Simulation summary

Formula, Space group, Method, Average distance between Cu and its 3 nearest neighbours [Å], Average distance between Ag and its 3 nearest neighbours [Å]
Zn2Ag3CuSr4, "Cm, No. 8", PBEsol, 2.584, 2.754